Calculated properties

rev-vdW-DF2 run on bare tetragonal SrTiO3(001), SrO-ended, ordered monolayer of the phosphonic acid C6H7O3P (R-PO(OH)2 → RPO3H* + H*, R = phenyl, H* on a surface anion), 2.2 molecules/nm², 2 per cell (remark: not checked against measurements; protons moved, so the layer isn't quite the equation's product; includes a rearrangement of the surface) finished: reaction energy per molecule (from the uncoated surface and the gas, negative if favourable) = -3.58 eV, reaction energy per area (from the uncoated surface and the gas, negative if favourable) = -7.9 eV/nm²
rev-vdW-DF2 run on MoBr4/N(CH3)2-covered tetragonal MoSi2(112) (Si-terminated, 4.0 N(CH3)2/nm²), surface cell area 1.24 nm² (remark: an adsorbed state may be short-lived) finished: net Bader charge on the adsorbate = -0.27 e, work function change on adsorption = 0.79 eV, highest harmonic wavenumber of the adsorbate = 297 cm-1
harmonic transition-state theory on RPBE//rev-vdW-DF2 run on reaction Ru(chd)(CO)3* → Ru(cyclo[CH2CHCHCHCHCH])(CO)3* + H* on Ru(10-15), chd: 1,3-cyclohexadiene (remark: the barrier may be far too high, as the path may not begin at the reactant's lowest pose; it probably has a faster way to split) finished: log10 of the forward rate constant in s⁻¹ (200 °C) = -4.2, log10 of the forward rate constant in s⁻¹ (300 °C) = -1.3, log10 of the forward rate constant in s⁻¹ (400 °C) = 0.7
r2SCAN+rVV10 run on hydroxylated α-Al2O3(0001), with 15.3 bridging OH per nm², band of the O-H stretch of hydrogen-bonded OH bonded to two Al (2 modes per cell) at the reacting site before the step O-H* + Ru(EtCp)2 → O-Ru(EtCp)* + EtCpH, 1.4 nm² cell finished: mean length of the stretching bonds = 0.973 Å, Cartesian force constant between the bond's two atoms (along the bond) = 43.7 eV/Å², hydrogen-bond length from H to O = 2.08 Å
r2SCAN+rVV10 run on single adsorbed molybdenum atom on (111)-oriented platinum strained 1.5% in biaxial tension (remark: this method missed its lab check on metal adatoms; the slab's magnetism may be an artefact) finished: adsorption energy from the free atom (negative if bound) = -4.779 eV
LAK on r2SCAN geometries run on Zn2SnO4 (P4122) containing 7.7×10²⁰ cm⁻³ substitutional W on Sn sites (6.25% site fraction), periodic dopants in the neutral charge state, lattice vectors of the r2SCAN-relaxed undoped host, spin-orbit effects omitted (remark: not checked against measurements; dopant states pin the Fermi level, so the carrier count is an estimate) finished: magnetic moment per dopant = 1.1 μB, magnetic moment on W = 0.87 μB, magnetic moment on W's neighbors = 0.03 μB
HSE06-D3(BJ)//r2SCAN+rVV10 run on hydroxylated bixbyite In2O3(111), with 3.4 bridging OH per nm², etch step *In + *OH + HF(g) + NH3(g) → *In-F + H2O(g) + NH3(g) (HF turning OH into H2O, with NH3 as the proton's relay), 1.78 nm² cell (remark: the saddle covers only a later part of the step) finished: calculated gap of the thin slab with its surface states (at the transition state) = 2.71 eV
r2SCAN+rVV10 run on antipolar o-Hf0.5Zr0.5O2 (Pbca) containing 3.12% La and 3.12% Gd on a cation basis plus compensating V_O on 1.56% of the O sublattice, fully relaxed Hf15Zr15LaGdO63 supercell, one special quasi-random structure finished: effective coordination number of Gd = 6.8, mean bond length of Gd = 2.294 Å, effective coordination number of O = 3.4, mean bond length of O = 2.143 Å
RPBE//rev-vdW-DF2 run on SiHI2* → SiI2* + H* on N-precovered, Si-terminated Mo3Si(110) (14.8 N/nm²), surface cell area 1.35 nm² (remark: the layer has a lower arrangement that the search missed; the surface itself rearranges; counts from the reactant's rearranged layer; the top may be too high, as its layer is in a higher form than the reactant's; may include a further rebuilding of the surface; the top lies below the separated reactants or products) finished: energy of the transition state less that on the clean surface, both relative to the gas = 0.59 eV
PBEsol + non-self-consistent spin-orbit coupling on rescaled r2SCAN geometries run on ZrN (No. 225), free-standing (100) nanofilm (thickness 2.29 nm), 10-layer slab at 300 K, current in the [011] direction (remark: not checked against measurements) finished: ballistic conductance per width = 31.1 G₀/nm, ballistic conductance per cross-sectional area = 1.06 ×10¹⁵ S/m², ratio to the bulk's ballistic conductance per area = 0.930, ratio to the bulk's conductivity (at the same constant relaxation time) = 0.839
r²SCAN run on amorphous indium gallium zinc oxide with an atomic ratio of In:Ga:Zn = 1:3:6, O atom (bonded to 2 In and 1 Zn; to 2 In and 2 Zn without the defect; 1.97 Å from the defect) at an O vacancy (charge +2; the missing O was bonded to 3 In and 1 Zn; nearest metals Zn at 2.4 Å, In at 2.4 Å, In at 2.5 Å, In at 2.7 Å and In at 2.9 Å) (remark: not checked against measurements; a learned potential made the glass; includes a lasting rearrangement of the glass; without the cell's charged background, about 0.2 eV higher per unit of positive charge; with the core hole its sign may differ) finished: initial-state O 1s binding-energy shift (relative to its element's mean in the defect-free film) = 0.16 eV, initial-state O 1s binding-energy shift (relative to the same atom without the defect) = 0.43 eV
r2SCAN-D4/SMD//B3LYP-D4 with no outer waters and a literature proton hydration energy run on the aqueous equilibrium [Y(C6H5O2)(H2O)6]²⁺ + H2O ⇌ [Y(C6H4O2)(H2O)7]⁺ + H⁺, ligand, in any protonation state: catecholate (remark: the same calculation in ωB97M-V/SMD missed its lab check; the method's mean absolute error on like measurements is 4.0 log units) finished: pKa at 25 °C = 6.7
r2SCAN ΔSCF on r2SCAN+rVV10 geometries run on bare Cu(111), surface Cu atom (bonded to 9 Cu, and to O of the adsorbate; level with the adsorbate-free surface's top heavy atom; one of 3 alike) beside intact adsorbed OCH3, coverage 1.14 per nm² finished: core-level Cu 2p3/2 binding energy (from the Fermi level, calibrated to one measured line) = 932.39 eV, core-level Cu 2p3/2 binding-energy shift (relative to the substrate's own line) = -0.42 eV, initial-state part of the Cu 2p3/2 shift (relative to the substrate's own line) = -0.39 eV, final-state (screening) part of the Cu 2p3/2 shift (relative to the substrate's own line) = -0.03 eV
r2SCAN+rVV10 on rev-vdW-DF2 geometries run on bare Ni(111) substrate, ordered monolayer of the thiol C11H22S (R-SH → RS* + ½ H2, R = undec-10-enyl) (remark: this kind of calculation missed its lab check) finished: packing density with the lowest energy per molecule (out of 3.85, 4.81 and 5.5) = 3.85 molecules/nm²
HSE06 on r2SCAN geometries run on ZnTe (F-43m) with Cu on 6.25% of the Zn sites (1.1×10²¹ cm⁻³), periodic array of neutral dopants, at the undoped r2SCAN+rVV10 lattice, no spin-orbit coupling (remark: not checked against measurements) finished: band velocity relative to the undoped band's (corrected for the array's band folding, at the Fermi surface) = 1, spectral weight kept by the unfolded band (at the Fermi surface) = 76 %, share of the band on Cu (at the Fermi surface) = 11 %, share of the band on the replaced atom before doping (at the Fermi surface) = 0.9 %
r²SCAN run on 4H-SiC (No. 186), Cl-on-C substitution neighboring a P-on-Si substitution, most stable configuration of each charge state (remark: not checked against measurements) finished: transition level above valence band (+1/0) = 2.05 eV, pressure coefficient of the transition level's height above the valence band (+1/0) = 5 meV/GPa, pressure coefficient of the transition level's depth below the conduction band (+1/0) = -3 meV/GPa
r2SCAN+rVV10 run on Si(100)-(2×1), with one OH and one H on each dimer, and every OH on the same side of the row, C atom (in a molecule with no bond to the surface; bonded to H and 2 C; one of 4 alike) of intact adsorbed benzotriazole, coverage 0.85 per nm² (remark: the surface is metastable, as it has a lower form) finished: bond length C-H = 1.08 Å, shortest bond length C-C = 1.38 Å, longest bond length C-C = 1.41 Å, height above the adsorbate-free surface's top heavy atom = 2.6 Å
r²SCAN run on Ru2Al3 (I4/mmm), free-standing 1.86 nm thick (101) film, 31 atomic layers, both faces Al-terminated and cut 0.58 Å above the next Al layer, 300 K, current along [1-1-1] (remark: not checked against measurements) finished: ballistic conductance per width (Fermi level shifted by -0.2 eV) = 6.45 G₀/nm, ballistic conductance per width (Fermi level shifted by -0.1 eV) = 6.78 G₀/nm, ballistic conductance per width (Fermi level shifted by +0.1 eV) = 6.16 G₀/nm, ballistic conductance per width (Fermi level shifted by +0.2 eV) = 4.86 G₀/nm
DD-PBE0 on HSE06 geometries run on monoclinic ZrO2 (P21/c), Sr on Zr's site next to Ta on Zr's site, charge -2, spin 1/2, about C1 symmetry, nucleus: O with 1 Zr at 1.99 Å, 1 Ta at 2.00 Å and 1 Sr at 2.44 Å, 2.0 Å from the atom with the most spin finished: isotropic ¹⁷O hyperfine coupling a = 6.09 MHz, axial ¹⁷O hyperfine coupling b (A∥ = a + 2b) = -2.06 MHz, net spin on the atom (in its Voronoi cell) = 0.033 electrons
HSE run on Ga-site vacancy close to the interface of Si3N4 on the polar Al0.25Ga0.75N faces, IF 1, metal-face (0001) Al0.25Ga0.75N against Si3N4, depth 0.7 Å in Al0.25Ga0.75N, NN: 4 N (remark: one site in one model; a metastable level; includes a wider rearrangement of the stack; this method missed its lab check) finished: vertical level above valence band of Al0.25Ga0.75N (charge +2 to +1) = 1.53 eV, relaxation energy after the vertical transition (charge +2 to +1) = 0.80 eV, vertical level above valence band of Al0.25Ga0.75N (charge +1 to +2) = 0.25 eV, relaxation energy after the vertical transition (charge +1 to +2) = 0.48 eV, mass-weighted displacement ΔQ between the charge states (+2/+1) = 1.9 amu^½ Å
r2SCAN+rVV10//rev-vdW-DF2 run on reaction Ni(CH2CHCH2)(Cp)* → Ni(cyclo[CCHCHCHCH])(CH2CHCH2)* + H* on Al/Ni-terminated NiAl(110) precovered with 5.3 CH3 per nm², surface cell area 0.94 nm² (remark: the same calculation in rev-vdW-DF2 missed its lab check on clean surfaces' barriers) finished: activation barrier from the adsorbed reactant = 0.93 eV, energy of the transition state relative to the gas-phase reactant = 0.21 eV, energy of the transition state less that on the clean surface, both relative to the gas = 0.19 eV
HSE06 ΔSCF run on amorphous ZrO2 on an amorphous Al2O3 substrate, Al atom (bonded to 4 O at 1.84 to 1.87 Å; 1.7 Å from the defect's centre; 2.7 Å into the amorphous Al2O3 from the interface) at an O vacancy (charge 0; 1.1 Å into the amorphous Al2O3 from the interface) in a stack (remark: atoms' shifts narrowly missed their lab check; one small model of the interface; the frozen core made Al's shifts 12% off in test molecules) finished: core-level Al 2p binding-energy shift (relative to the same atom without the defect) = -0.93 eV
HSE run on Si0.75Ge0.25(110)/SiO2 heterostructure with the Si0.75Ge0.25 epitaxially strained to Si, O atom (bonded to 2 Si at 1.62 Å with an angle of 132°; 3.3 Å from the defect's centre; 2.4 Å into the amorphous SiO2 from the interface) at a Si dangling bond (backed by three Si, a centre of the Pb family) with added F (charge 0; 0.1 Å into the Si0.75Ge0.25 from the interface) in a stack (remark: one small model of the interface) finished: intrinsic-atomic-orbital (IAO) charge of O (ground state) = -0.91 e
r2SCAN on r2SCAN+rVV10 geometries run on adsorbate-free Co(0001), Cl atom (bonded to 3 Co of the surface) of the adsorbed product of the step MoO2Cl2 → MoO2Cl* + Cl*, 1.19 nm⁻² coverage (remark: the product may have lower forms) finished: Bader charge of Cl (ground state) = -0.54 e, Bader charge of Cl (with the core hole, counting its charge) = -0.04 e, adsorbate's gain of Bader electrons with the core hole (which overstates the charge transfer) = 0.57
PBEsol on HSE06 geometries run on wurtzite AlN (P63mc), Sb on N's site, charge +2, spin 1, about Cs symmetry, nucleus: Al with 4 N at 1.84 to 1.95 Å and 1 Al at 2.58 Å, 4.68 Å from the atom with the most spin, mean of 2 alike (remark: the sign means little, as η is near 1) finished: quadrupole coupling eQVzz/h of ²⁷Al = -8.43 MHz
ωB97M-V//ωB97X-D3(BJ) run on the reactant complex of the gas-phase abstraction RuF5 + CH3 → RuF4 + CH3F, quintet (remark: not checked against measurements) finished: enthalpy at 298 K relative to the separated reactants = -94.6 kJ/mol
RPBE//r2SCAN+rVV10 run on bare InAs(110) surface, reaction N2H4 → NHNH2* + H* (dissociative adsorption), 1.57 nm² surface cell (remark: not checked against measurements) finished: adsorption energy before reaction (negative if bound) = -0.60 eV, reaction energy (from the separated reactants to the product) = 1.12 eV, reaction energy (from the separated reactants to the product, at the best site found) = 0.44 eV
r2SCAN on HSE06 geometries run on hafnon (HfSiO4), Si-on-Hf antisite defect neighboring a Ti-on-Hf substitution, charge -1, spin 1/2, about Cs symmetry, nucleus: O with 2 Si at 1.64 to 1.69 Å, 2.84 Å from the atom with the most spin finished: quadrupole coupling eQVzz/h of ¹⁷O = -7.34 MHz, net spin on the atom (in its Voronoi cell) = 0.022 electrons
r2SCAN+rVV10//rev-vdW-DF2 run on HCOOH* → CHOH* + O* on Mo(321) precovered with 10.8 F/nm², surface cell area 1.11 nm² (remark: not checked against measurements) finished: reaction energy (each species adsorbed separately) = -0.64 eV
TASK on r2SCAN+rVV10 geometries run on w-Al0.67Sc0.33N(0001) capacitor (Pt(111) electrodes, shorted, V = 0), 8 cation planes thick, ordered alloy with zigzag chains of the rarer cation, fcc Pt strained to fit the film, abrupt single-domain model, with Ta in place of the metal of the electrode's first plane at its top interface, at the bottom electrode (remark: the same calculation in r2SCAN+rVV10 missed its lab check; an electrode reconstructed; includes any change in the interface's bonding) finished: change in the electron barrier on polarization switching (pointing away from the electrode minus toward it) = -0.40 eV
r²SCAN run on amorphous Ga-Zn-O with Ga:Zn = 2:1, Zn atom (bonded to 4 O; 3.00 Å from the defect) at an O vacancy with one H 2.2 Å away (charge -1; as H on metal; the missing O was bonded to 2 Ga and 1 Zn; the metals nearest to the vacant site are Ga at 1.2 Å, Zn at 1.9 Å, Ga at 2.4 Å, Ga at 2.7 Å and Zn at 3.1 Å) (remark: such values missed their lab check; a learned potential made the glass; metals trap two of the electrons) finished: quadrupole coupling C_Q of ⁶⁷Zn = -16.9 MHz, field-gradient asymmetry η = 0.53
rev-vdW-DF2 with spin-orbit coupling run on parallel heterobilayer of CdCl2 on ZrSe2 with AbC BcA stacking, stacking notation starts at the bottom, capitals mark anions, common in-plane lattice imposed on the layers (remark: not checked against measurements) finished: calculated band gap = 0.32 eV